Relaxed structures from a DFT study of SiH3N(CH3)2 adsorbed on Co/Si-terminated CoSi(100) precovered with 3.2 Me-amd per nm²

They can include metastable forms and reference structures, such as a clean host or a free molecule. Learned potentials proposed many of the starting structures, and made any amorphous part.

A slab (C20Co64H45N10Si64), relaxed in rev-vdW-DF2 with the first 64 atoms held:
203
Lattice="12.4992 0 0 0 12.4992 0 0 0 27.5" pbc="T T F"
Co 0 2.219 6
Co 6.25 2.219 6
Co 3.125 5.344 6
Co 9.374 5.344 6
Co 0 8.469 6
Co 6.25 8.469 6
Co 3.125 11.594 6
Co 9.374 11.594 6
Si 0.983 0 6.055
Si 7.232 0 6.055
Si 4.107 3.125 6.055
Si 10.357 3.125 6.055
Si 0.983 6.25 6.055
Si 7.232 6.25 6.055
Si 4.107 9.374 6.055
Si 10.357 9.374 6.055
Si 4.687 0.58 6.874
Si 10.937 0.58 6.874
Co 2.468 1.562 6.929
Co 8.718 1.562 6.929
Si 1.562 3.704 6.874
Si 7.812 3.704 6.874
Co 5.593 4.687 6.929
Co 11.842 4.687 6.929
Si 4.687 6.829 6.874
Si 10.937 6.829 6.874
Co 2.468 7.812 6.929
Co 8.718 7.812 6.929
Si 1.562 9.954 6.874
Si 7.812 9.954 6.874
Co 5.593 10.937 6.929
Co 11.842 10.937 6.929
Co 4.687 2.468 8.21
Co 10.937 2.468 8.21
Co 1.562 5.593 8.21
Co 7.812 5.593 8.21
Co 4.687 8.718 8.21
Co 10.937 8.718 8.21
Co 1.562 11.842 8.21
Co 7.812 11.842 8.21
Si 0.58 1.562 8.264
Si 6.829 1.562 8.264
Si 3.704 4.687 8.264
Si 9.954 4.687 8.264
Si 0.58 7.812 8.264
Si 6.829 7.812 8.264
Si 3.704 10.937 8.264
Si 9.954 10.937 8.264
Co 5.344 0 9.138
Co 11.594 0 9.138
Si 3.125 0.983 9.084
Si 9.374 0.983 9.084
Co 2.219 3.125 9.138
Co 8.469 3.125 9.138
Si 0 4.107 9.084
Si 6.25 4.107 9.084
Co 5.344 6.25 9.138
Co 11.594 6.25 9.138
Si 3.125 7.232 9.084
Si 9.374 7.232 9.084
Co 2.219 9.374 9.138
Co 8.469 9.374 9.138
Si 0 10.357 9.084
Si 6.25 10.357 9.084
Co 0.015 2.224 10.423
Co 6.272 2.216 10.418
Co 3.137 5.334 10.416
Co 9.389 5.343 10.427
Co 0.01 8.472 10.424
Co 6.265 8.475 10.423
Co 3.141 11.606 10.418
Co 9.395 11.607 10.423
Si 4.111 3.104 10.485
Si 10.357 3.111 10.494
Si 0.978 6.244 10.471
Si 7.241 6.243 10.489
Si 4.109 9.381 10.483
Si 10.359 9.372 10.498
Si 0.982 12.493 10.497
Si 7.237 12.497 10.501
Si 4.707 0.558 11.321
Si 10.96 0.555 11.336
Si 1.596 3.679 11.311
Si 7.837 3.692 11.329
Co 5.607 4.655 11.283
Co 11.839 4.676 11.326
Si 4.694 6.811 11.29
Si 10.953 6.805 11.336
Co 2.479 7.767 11.29
Co 8.74 7.765 11.327
Si 1.562 9.921 11.297
Si 7.816 9.939 11.286
Co 5.607 10.917 11.348
Co 2.482 1.532 11.356
Co 8.734 1.541 11.357
Co 11.855 10.916 11.351
Co 4.726 2.466 12.595
Co 10.968 2.459 12.61
Co 1.595 5.609 12.571
Co 7.858 5.624 12.612
Co 4.724 8.716 12.57
Co 10.97 8.706 12.595
Co 1.608 11.798 12.584
Co 7.86 11.822 12.598
Si 0.612 1.516 12.802
Si 6.854 1.531 12.792
Si 3.72 4.664 12.782
Si 9.948 4.659 12.818
Si 0.575 7.784 12.828
Si 6.847 7.811 12.821
Si 3.734 10.927 12.822
Si 10.001 10.937 12.843
Co 8.477 9.333 13.331
Si 0.108 4.003 13.398
Si 6.307 4.074 13.418
Co 5.329 6.19 13.404
Si 3.214 7.17 13.439
Co 2.247 9.284 13.363
Co 2.253 3.046 13.503
Co 8.464 3.026 13.526
Co 5.396 12.414 13.471
Co 11.66 12.404 13.505
Si 3.181 0.882 13.596
Si 9.446 0.898 13.622
Co 11.612 6.085 13.553
Si 9.511 7.209 13.616
Si 0.092 10.273 13.632
Si 6.313 10.272 13.614
N 2.741 0.745 15.409
N 9.047 0.713 15.435
H 11.456 2.019 15.436
N 2.617 3.046 15.434
H 5.573 8.086 15.416
N 5.848 10.16 15.421
H 2.936 11.167 15.388
H 9.49 11.17 15.408
N 5.639 12.45 15.403
N 11.908 12.476 15.434
N 8.577 2.97 15.465
H 2.964 5.111 15.493
N 11.497 6.123 15.482
N 9.44 7.155 15.464
H 0.275 8.18 15.537
H 7.85 8.482 15.463
N 12.36 10.213 15.476
H 4.931 1.906 15.576
H 8.279 5.027 15.59
H 1.024 5.736 15.638
H 6.655 1.748 15.739
C 5.71 1.267 16.01
C 11.853 1.263 16.125
C 8.756 1.835 16.128
C 2.677 1.902 16.102
C 10.455 6.58 16.149
C 5.411 8.941 16.088
C 5.768 11.339 16.1
C 12.153 11.38 16.134
C 9.084 11.92 16.101
C 2.747 11.974 16.112
C 8.2 4.146 16.234
C 3.034 4.242 16.157
C 0.123 5.598 16.242
C 8.394 7.855 16.188
C 0.239 9.028 16.229
H 4.324 8.969 16.298
H 0.363 1.589 16.422
H 0.015 4.511 16.43
H 8.074 11.589 16.377
H 4.094 4.167 16.469
H 7.144 4.081 16.575
H 1.775 11.778 16.574
H 7.666 7.165 16.654
H 1.239 9.127 16.697
H 3.516 11.933 16.893
H 11.217 1.247 17.025
H 8.802 8.529 16.963
H 5.947 8.752 17.034
H 12.005 8.796 17.019
H 9.716 11.928 17.001
H 5.607 1.266 17.106
H 8.837 4.29 17.122
H 2.43 4.441 17.06
H 0.275 6.115 17.206
C 8.613 1.798 17.631
C 2.717 1.898 17.612
C 5.834 11.266 17.61
C 12.191 11.347 17.647
C 10.362 6.472 17.653
H 7.709 2.336 17.949
H 6.71 10.676 17.924
H 8.557 0.777 18.02
H 2.473 0.915 18.029
H 3.717 2.185 17.977
H 2.005 2.631 18.017
H 10.807 5.531 18.001
H 9.321 6.502 17.99
H 0.579 10.814 18.018
H 4.947 10.751 18.012
H 11.314 10.8 18.032
H 9.47 2.3 18.111
H 5.898 12.249 18.084
H 12.189 12.349 18.085
H 10.899 7.295 18.155

A slab (C20Co64H45N10Si64), relaxed in rev-vdW-DF2 with the first 64 atoms held:
203
Lattice="12.4992 0 0 0 12.4992 0 0 0 27.5" pbc="T T F"
Co 0 2.219 6
Co 6.25 2.219 6
Co 3.125 5.344 6
Co 9.374 5.344 6
Co 0 8.469 6
Co 6.25 8.469 6
Co 3.125 11.594 6
Co 9.374 11.594 6
Si 0.983 0 6.055
Si 7.232 0 6.055
Si 4.107 3.125 6.055
Si 10.357 3.125 6.055
Si 0.983 6.25 6.055
Si 7.232 6.25 6.055
Si 4.107 9.374 6.055
Si 10.357 9.374 6.055
Si 4.687 0.58 6.874
Si 10.937 0.58 6.874
Co 2.468 1.562 6.929
Co 8.718 1.562 6.929
Si 1.562 3.704 6.874
Si 7.812 3.704 6.874
Co 5.593 4.687 6.929
Co 11.842 4.687 6.929
Si 4.687 6.829 6.874
Si 10.937 6.829 6.874
Co 2.468 7.812 6.929
Co 8.718 7.812 6.929
Si 1.562 9.954 6.874
Si 7.812 9.954 6.874
Co 5.593 10.937 6.929
Co 11.842 10.937 6.929
Co 4.687 2.468 8.21
Co 10.937 2.468 8.21
Co 1.562 5.593 8.21
Co 7.812 5.593 8.21
Co 4.687 8.718 8.21
Co 10.937 8.718 8.21
Co 1.562 11.842 8.21
Co 7.812 11.842 8.21
Si 0.58 1.562 8.264
Si 6.829 1.562 8.264
Si 3.704 4.687 8.264
Si 9.954 4.687 8.264
Si 0.58 7.812 8.264
Si 6.829 7.812 8.264
Si 3.704 10.937 8.264
Si 9.954 10.937 8.264
Co 5.344 0 9.138
Co 11.594 0 9.138
Si 3.125 0.983 9.084
Si 9.374 0.983 9.084
Co 2.219 3.125 9.138
Co 8.469 3.125 9.138
Si 0 4.107 9.084
Si 6.25 4.107 9.084
Co 5.344 6.25 9.138
Co 11.594 6.25 9.138
Si 3.125 7.232 9.084
Si 9.374 7.232 9.084
Co 2.219 9.374 9.138
Co 8.469 9.374 9.138
Si 0 10.357 9.084
Si 6.25 10.357 9.084
Co 0.016 2.225 10.423
Co 6.272 2.217 10.418
Co 3.137 5.334 10.417
Co 9.389 5.344 10.427
Co 0.01 8.472 10.424
Co 6.265 8.475 10.423
Co 3.141 11.606 10.418
Co 9.394 11.607 10.422
Si 4.11 3.105 10.485
Si 10.357 3.112 10.494
Si 0.978 6.244 10.472
Si 7.241 6.243 10.49
Si 4.109 9.38 10.483
Si 10.359 9.372 10.498
Si 0.982 12.493 10.496
Si 7.237 12.496 10.5
Si 4.707 0.558 11.32
Si 10.959 0.556 11.335
Si 1.597 3.679 11.312
Si 7.837 3.692 11.329
Co 5.607 4.656 11.283
Co 11.839 4.676 11.326
Si 4.694 6.811 11.291
Si 10.953 6.805 11.336
Co 2.478 7.767 11.291
Co 8.74 7.765 11.327
Si 1.561 9.92 11.297
Si 7.816 9.939 11.286
Co 5.607 10.916 11.347
Co 2.482 1.532 11.356
Co 8.734 1.542 11.356
Co 11.855 10.916 11.351
Co 4.726 2.467 12.595
Co 10.967 2.46 12.609
Co 1.596 5.607 12.572
Co 7.859 5.625 12.613
Co 4.724 8.716 12.57
Co 10.97 8.706 12.596
Co 1.607 11.797 12.583
Co 7.86 11.822 12.597
Si 0.611 1.516 12.801
Si 6.854 1.531 12.789
Si 3.72 4.662 12.786
Si 9.948 4.66 12.818
Si 0.575 7.784 12.829
Si 6.847 7.811 12.822
Si 3.734 10.926 12.818
Si 10 10.937 12.842
Co 8.477 9.333 13.332
Si 0.108 4.002 13.398
Si 6.307 4.075 13.418
Co 5.328 6.19 13.405
Si 3.213 7.17 13.441
Co 2.245 9.285 13.365
Co 2.252 3.041 13.507
Co 8.463 3.026 13.526
Co 5.398 12.414 13.469
Co 11.657 12.406 13.503
Si 3.184 0.879 13.592
Si 9.444 0.897 13.621
Co 11.613 6.085 13.552
Si 9.512 7.209 13.616
Si 0.09 10.276 13.634
Si 6.314 10.273 13.615
N 2.742 0.725 15.401
N 9.041 0.711 15.434
H 11.429 2.025 15.427
N 2.607 3.026 15.441
H 5.579 8.088 15.416
N 5.844 10.163 15.422
H 3.07 11.163 15.385
H 9.491 11.169 15.408
N 5.644 12.453 15.402
N 11.902 12.486 15.431
N 8.576 2.968 15.465
H 2.984 5.085 15.505
N 11.502 6.126 15.481
N 9.444 7.154 15.465
H 0.263 8.189 15.545
H 7.852 8.479 15.464
N 12.351 10.223 15.479
H 4.899 1.893 15.63
H 8.29 5.027 15.591
H 1.03 5.741 15.634
H 6.634 1.775 15.663
C 5.723 1.273 16.003
C 11.844 1.277 16.116
C 8.749 1.832 16.127
C 2.662 1.876 16.101
C 10.46 6.581 16.148
C 5.417 8.941 16.091
C 5.762 11.342 16.101
C 12.148 11.393 16.134
C 2.767 11.948 16.094
C 9.081 11.917 16.1
C 8.203 4.146 16.234
C 3.026 4.217 16.173
C 0.13 5.603 16.239
C 8.397 7.853 16.19
C 0.229 9.039 16.235
H 4.331 8.963 16.307
H 0.353 1.617 16.395
H 0.023 4.516 16.428
H 8.07 11.583 16.373
H 4.077 4.125 16.511
H 1.773 11.682 16.462
H 7.145 4.087 16.571
H 7.669 7.161 16.654
H 1.229 9.138 16.703
H 3.466 11.948 16.94
H 11.22 1.26 17.023
H 8.804 8.525 16.965
H 5.96 8.753 17.033
H 11.995 8.811 17.025
H 9.709 11.929 17.003
H 5.705 1.271 17.104
H 8.839 4.285 17.124
H 2.404 4.429 17.06
H 0.282 6.12 17.203
C 2.68 1.849 17.611
C 8.602 1.792 17.63
C 5.806 11.268 17.611
C 12.195 11.366 17.646
C 10.369 6.471 17.653
H 7.713 2.354 17.948
H 6.702 10.719 17.941
H 8.516 0.771 18.012
H 2.299 0.899 18.004
H 3.705 1.986 17.997
H 2.067 2.662 18.022
H 10.814 5.529 17.999
H 9.327 6.5 17.99
H 4.937 10.71 17.993
H 0.594 10.849 18.014
H 11.329 10.806 18.039
H 9.472 2.267 18.114
H 5.812 12.251 18.089
H 12.179 12.37 18.081
H 10.906 7.293 18.156

A slab (C20Co64H45N10Si64), relaxed in rev-vdW-DF2 with the first 64 atoms held:
203
Lattice="12.4992 0 0 0 12.4992 0 0 0 27.5" pbc="T T F"
Co 0 2.219 6
Co 6.25 2.219 6
Co 3.125 5.344 6
Co 9.374 5.344 6
Co 0 8.469 6
Co 6.25 8.469 6
Co 3.125 11.594 6
Co 9.374 11.594 6
Si 0.983 0 6.055
Si 7.232 0 6.055
Si 4.107 3.125 6.055
Si 10.357 3.125 6.055
Si 0.983 6.25 6.055
Si 7.232 6.25 6.055
Si 4.107 9.374 6.055
Si 10.357 9.374 6.055
Si 4.687 0.58 6.874
Si 10.937 0.58 6.874
Co 2.468 1.562 6.929
Co 8.718 1.562 6.929
Si 1.562 3.704 6.874
Si 7.812 3.704 6.874
Co 5.593 4.687 6.929
Co 11.842 4.687 6.929
Si 4.687 6.829 6.874
Si 10.937 6.829 6.874
Co 2.468 7.812 6.929
Co 8.718 7.812 6.929
Si 1.562 9.954 6.874
Si 7.812 9.954 6.874
Co 5.593 10.937 6.929
Co 11.842 10.937 6.929
Co 4.687 2.468 8.21
Co 10.937 2.468 8.21
Co 1.562 5.593 8.21
Co 7.812 5.593 8.21
Co 4.687 8.718 8.21
Co 10.937 8.718 8.21
Co 1.562 11.842 8.21
Co 7.812 11.842 8.21
Si 0.58 1.562 8.264
Si 6.829 1.562 8.264
Si 3.704 4.687 8.264
Si 9.954 4.687 8.264
Si 0.58 7.812 8.264
Si 6.829 7.812 8.264
Si 3.704 10.937 8.264
Si 9.954 10.937 8.264
Co 5.344 0 9.138
Co 11.594 0 9.138
Si 3.125 0.983 9.084
Si 9.374 0.983 9.084
Co 2.219 3.125 9.138
Co 8.469 3.125 9.138
Si 0 4.107 9.084
Si 6.25 4.107 9.084
Co 5.344 6.25 9.138
Co 11.594 6.25 9.138
Si 3.125 7.232 9.084
Si 9.374 7.232 9.084
Co 2.219 9.374 9.138
Co 8.469 9.374 9.138
Si 0 10.357 9.084
Si 6.25 10.357 9.084
Co 0.005 2.223 10.422
Co 6.273 2.231 10.426
Co 3.143 5.335 10.418
Co 9.38 5.338 10.427
Co 0.008 8.47 10.423
Co 6.269 8.47 10.42
Co 3.149 11.604 10.419
Co 9.394 11.604 10.421
Si 7.242 0.013 10.487
Si 4.122 3.122 10.494
Si 10.342 3.114 10.499
Si 0.978 6.244 10.473
Si 7.237 6.224 10.506
Si 4.111 9.377 10.469
Si 10.362 9.368 10.498
Si 0.985 12.491 10.493
Si 10.952 0.547 11.337
Si 4.722 0.56 11.332
Co 2.489 1.521 11.33
Si 1.574 3.698 11.275
Co 11.829 4.687 11.322
Si 4.715 6.809 11.308
Si 10.943 6.808 11.334
Co 2.475 7.773 11.269
Co 8.74 7.753 11.325
Si 1.559 9.932 11.289
Si 7.836 9.946 11.263
Co 5.598 10.941 11.313
Co 11.858 10.916 11.342
Co 8.72 1.534 11.37
Si 7.822 3.671 11.363
Co 5.611 4.67 11.365
Co 4.729 2.448 12.591
Co 10.944 2.445 12.602
Co 1.607 5.619 12.582
Co 7.845 5.584 12.638
Co 4.723 8.738 12.568
Co 10.963 8.71 12.6
Co 1.629 11.82 12.589
Co 7.865 11.848 12.587
Si 0.584 1.514 12.765
Si 3.739 4.648 12.826
Si 9.944 4.658 12.837
Si 0.569 7.793 12.812
Si 6.848 7.755 12.791
Si 3.724 10.912 12.826
Si 6.827 1.515 12.871
Si 10.009 10.926 12.852
Co 2.249 9.287 13.346
Co 8.465 9.327 13.321
Co 2.171 3.089 13.358
Si 0.061 4.011 13.385
Si 3.188 7.186 13.375
Si 6.368 10.247 13.371
Si 3.244 0.938 13.535
Co 8.5 2.992 13.538
Co 5.324 6.185 13.511
Co 11.667 12.386 13.51
Si 9.446 0.864 13.634
Co 11.608 6.108 13.554
Si 9.502 7.191 13.614
Si 0.11 10.27 13.615
Co 5.345 12.307 13.601
Si 6.307 4.056 13.671
H 1.738 2.648 15.221
N 3.13 1.069 15.367
H 11.544 2.015 15.449
N 5.316 6.205 15.447
H 8.955 11.079 15.403
N 12.061 12.486 15.413
N 9.041 0.662 15.451
H 6.2 1.901 15.533
N 8.758 2.942 15.474
N 5.842 3.957 15.486
N 11.584 6.285 15.487
N 9.473 7.232 15.468
H 7.604 8.143 15.461
H 0.566 8.225 15.548
H 5.075 8.274 15.507
N 0.108 10.245 15.471
N 4.947 12.153 15.539
H 8.511 5.004 15.571
H 1.091 5.702 15.557
H 3.396 3.157 15.706
C 2.64 2.363 15.828
H 6.539 10.827 15.857
C 3.966 0.315 16.128
C 11.953 1.254 16.128
C 8.934 1.815 16.146
C 5.465 5.085 16.133
C 12.475 11.434 16.102
C 9.086 11.883 16.145
C 5.934 2.711 16.225
C 8.834 4.185 16.222
C 0.23 5.764 16.235
C 10.556 6.792 16.152
C 4.928 7.41 16.167
C 8.351 7.808 16.197
C 0.624 9.099 16.205
H 3.853 7.394 16.441
C 5.662 11.201 16.391
H 0.434 1.603 16.478
H 9.876 4.387 16.531
H 1.683 9.227 16.502
H 0.027 4.74 16.61
H 4.973 2.451 16.689
H 5.027 10.334 16.652
H 10.047 11.706 16.657
H 8.647 8.686 16.8
H 2.301 2.364 16.879
H 7.864 7.07 16.86
H 8.272 11.801 16.879
H 11.303 1.177 17.011
H 6.682 2.758 17.027
H 8.202 4.187 17.131
H 0.518 6.399 17.091
H 5.516 7.564 17.09
H 0.03 8.892 17.111
H 6.007 11.666 17.332
C 3.72 0.212 17.613
C 5.202 5.067 17.62
C 0.297 11.491 17.575
C 9.049 1.812 17.654
C 10.509 6.891 17.658
H 4.231 5.535 17.842
H 1.242 10.973 17.788
H 0.375 0.016 17.948
H 2.818 0.757 17.909
H 3.587 11.656 17.899
H 9.387 0.844 18.038
H 9.76 2.582 17.986
H 5.199 4.056 18.037
H 9.577 6.45 18.04
H 10.517 7.946 17.978
H 8.084 2.042 18.136
H 11.346 6.379 18.139
H 4.569 0.598 18.201
H 5.968 5.652 18.157
H 12.012 10.977 18.159

A slab (C20Co64H45N10Si64), relaxed in rev-vdW-DF2 with the first 64 atoms held:
203
Lattice="12.4992 0 0 0 12.4992 0 0 0 27.5" pbc="T T F"
Co 0 2.219 6
Co 6.25 2.219 6
Co 3.125 5.344 6
Co 9.374 5.344 6
Co 0 8.469 6
Co 6.25 8.469 6
Co 3.125 11.594 6
Co 9.374 11.594 6
Si 0.983 0 6.055
Si 7.232 0 6.055
Si 4.107 3.125 6.055
Si 10.357 3.125 6.055
Si 0.983 6.25 6.055
Si 7.232 6.25 6.055
Si 4.107 9.374 6.055
Si 10.357 9.374 6.055
Si 4.687 0.58 6.874
Si 10.937 0.58 6.874
Co 2.468 1.562 6.929
Co 8.718 1.562 6.929
Si 1.562 3.704 6.874
Si 7.812 3.704 6.874
Co 5.593 4.687 6.929
Co 11.842 4.687 6.929
Si 4.687 6.829 6.874
Si 10.937 6.829 6.874
Co 2.468 7.812 6.929
Co 8.718 7.812 6.929
Si 1.562 9.954 6.874
Si 7.812 9.954 6.874
Co 5.593 10.937 6.929
Co 11.842 10.937 6.929
Co 4.687 2.468 8.21
Co 10.937 2.468 8.21
Co 1.562 5.593 8.21
Co 7.812 5.593 8.21
Co 4.687 8.718 8.21
Co 10.937 8.718 8.21
Co 1.562 11.842 8.21
Co 7.812 11.842 8.21
Si 0.58 1.562 8.264
Si 6.829 1.562 8.264
Si 3.704 4.687 8.264
Si 9.954 4.687 8.264
Si 0.58 7.812 8.264
Si 6.829 7.812 8.264
Si 3.704 10.937 8.264
Si 9.954 10.937 8.264
Co 5.344 0 9.138
Co 11.594 0 9.138
Si 3.125 0.983 9.084
Si 9.374 0.983 9.084
Co 2.219 3.125 9.138
Co 8.469 3.125 9.138
Si 0 4.107 9.084
Si 6.25 4.107 9.084
Co 5.344 6.25 9.138
Co 11.594 6.25 9.138
Si 3.125 7.232 9.084
Si 9.374 7.232 9.084
Co 2.219 9.374 9.138
Co 8.469 9.374 9.138
Si 0 10.357 9.084
Si 6.25 10.357 9.084
Co 0.018 2.229 10.42
Co 6.264 2.234 10.431
Co 9.386 5.34 10.424
Co 3.149 5.352 10.423
Co 0.021 8.457 10.416
Co 6.256 8.474 10.421
Co 3.142 11.595 10.423
Co 9.382 11.6 10.419
Si 7.23 0.019 10.487
Si 4.119 3.12 10.511
Si 10.35 3.117 10.492
Si 7.232 6.229 10.502
Si 0.994 6.253 10.487
Si 4.102 9.366 10.49
Si 10.359 9.354 10.474
Si 0.992 12.494 10.487
Si 4.701 0.566 11.343
Si 10.941 0.56 11.285
Co 2.498 1.518 11.324
Co 8.727 1.537 11.348
Si 1.589 3.698 11.271
Co 11.845 4.677 11.323
Si 4.701 6.81 11.333
Si 10.952 6.799 11.319
Co 8.736 7.766 11.323
Si 1.589 9.923 11.325
Si 7.825 9.958 11.268
Co 5.583 10.943 11.316
Co 11.855 10.895 11.269
Si 7.823 3.665 11.357
Co 5.611 4.669 11.369
Co 2.478 7.787 11.357
Co 10.981 2.439 12.591
Co 4.734 2.458 12.626
Co 1.62 5.596 12.593
Co 7.863 5.577 12.613
Co 4.689 8.72 12.604
Co 10.974 8.705 12.576
Co 1.619 11.85 12.594
Co 7.841 11.87 12.59
Si 0.63 1.533 12.829
Si 9.951 4.633 12.803
Si 0.58 7.729 12.821
Si 6.846 7.787 12.766
Si 3.69 10.886 12.827
Si 9.969 10.944 12.792
Si 6.835 1.524 12.871
Si 3.768 4.697 12.865
Co 2.236 3.093 13.334
Co 8.443 9.345 13.338
Co 11.645 12.419 13.337
Si 0.108 3.991 13.388
Si 0.051 10.29 13.382
Si 6.327 10.257 13.37
Co 8.527 2.972 13.522
Co 11.582 6.081 13.542
Co 5.412 6.199 13.493
Co 2.179 9.243 13.538
Si 9.492 0.87 13.6
Si 3.238 0.95 13.625
Si 9.484 7.194 13.558
Co 5.335 12.334 13.569
Si 6.329 4.058 13.665
Si 3.21 7.147 13.655
H 8.135 9.062 15.193
N 8.899 2.987 15.431
N 5.77 6.36 15.405
N 9.497 7.448 15.396
H 5.508 8.433 15.392
H 10.146 11.306 15.432
N 9.439 0.749 15.455
N 3.075 0.781 15.47
H 1.346 1.942 15.47
N 6.042 4.076 15.508
H 3.45 4.94 15.491
H 8.603 5.055 15.475
N 11.451 6.234 15.474
N 2.771 6.916 15.468
N 2.116 9.134 15.477
N 5.172 12.304 15.498
H 5.939 2.01 15.559
H 0.737 5.221 15.644
H 1.719 11.173 15.61
H 7.189 11.808 15.659
C 8.968 8.721 15.869
H 9.755 9.486 15.899
C 9.288 1.922 16.111
C 8.956 4.258 16.136
C 6.001 5.277 16.129
C 10.511 6.9 16.111
C 5.727 7.632 16.111
C 2.336 8.009 16.139
C 4.096 0.208 16.154
C 1.97 1.398 16.197
C 3.08 5.694 16.199
C 1.632 10.28 16.237
C 9.944 12.089 16.172
C 5.937 2.846 16.268
C 12.388 5.47 16.279
C 6.292 11.788 16.286
H 9.99 4.48 16.432
H 0.561 10.164 16.509
H 11.944 4.514 16.626
H 6.678 7.857 16.616
H 6.117 10.742 16.607
H 1.324 0.655 16.701
H 2.208 5.266 16.709
H 10.895 12.293 16.697
H 4.985 2.812 16.829
H 2.325 2.129 16.945
H 4.935 7.651 16.884
H 8.5 8.663 16.868
H 9.213 11.699 16.905
H 6.771 2.687 16.976
H 3.844 5.862 16.967
H 8.345 4.261 17.05
H 0.242 6.025 17.162
H 2.205 10.442 17.165
H 6.49 12.4 17.186
C 9.649 1.99 17.574
C 6.226 5.385 17.619
C 10.505 7.042 17.615
C 2.131 7.958 17.635
C 4.003 0.06 17.654
H 10.727 2.208 17.689
H 7.129 5.987 17.815
H 1.149 8.37 17.908
H 2.971 0.139 18.008
H 2.204 6.943 18.035
H 9.527 7.376 17.978
H 11.259 7.772 17.956
H 4.403 11.586 17.969
H 9.45 1.04 18.082
H 9.099 2.78 18.097
H 6.353 4.408 18.095
H 5.395 5.903 18.124
H 10.735 6.082 18.1
H 2.888 8.576 18.147
H 4.596 0.837 18.167
